Calculated properties

At the r²SCAN+rVV10 on r²SCAN geometries level, cleavage fracture along a (111) sheet of He_i defects in cubic Cu [No. 225] (Γ_He = 4.52 nm⁻² (1 per 4 primitive 2D cells), cell charge q = 0, cleaved between atomic planes spaced by 2.06 Å) (remark: not checked against measurements; the guests' form in the crystal is probably only metastable) shows a change in relaxed cleavage energy per helium atom (energy of segregation from the crystal to the cleaved surface, negative means embrittlement) of -4.24 eV, a relative change in relaxed cleavage energy compared with the pristine crystal of -82.5 % and an ideal work of separation to form two relaxed surfaces of 0.652 J/m2.